First-principles data

| Formula | Space group | System | Theory | J_tunnel at 0.3 V reverse bias [log₁₀ of A/cm²] |
|---|---|---|---|---|
| RbBaHgSb | P4/nmm | donors: 5, acceptors: 5, bias: 0.3 | Kwant, on bands from HSE06 with spin-orbit coupling | 2.3 |